First-principles data

Ir4Mn [I4/m] by r²SCAN (remark: not the ground state) -> enthalpy of formation -0.17 eV/atom
Ga3RhIr2Fe3Ti2Hf [Cm] by r²SCAN -> enthalpy of formation -0.57 eV/atom
Y3Ag3Si2Ge [P-62m] by PET-OMat-S (machine-learned potential) -> enthalpy of formation -0.63 eV/atom
PdRhLaP2 [P4/nmm] by PBEsol -> enthalpy of formation -1.19 eV/atom